According to PET-OMAD-S (machine-learned potential), AgSn2InTe4 (silver tin indium telluride) (P2/m, monoclinic) (-1.5% equibiaxial strain in (100)) has an E(ε) − E(0) of 2.322 meV per atom and an average in-plane stress (tensile positive) of -0.908 GPa.